Simulation summary

Calculations on Al/Mo co-doped tetragonal ZrO$_{2}$ (P42/nmc) with 12.5% Al and 6.25% Mo on the cation sites (fully relaxed, single Zr$_{26}$Al$_{4}$Mo$_{2}$O$_{64}$ SQS) with DFT (r2SCAN) (remark: the same calculation in r2SCAN+rVV10 missed its lab check; the monoclinic phase is strongly distorted; the tetragonal cell is distorted, and is tetragonal only on average) yield an E − E$_{mono}$ of 1.3 meV per formula unit.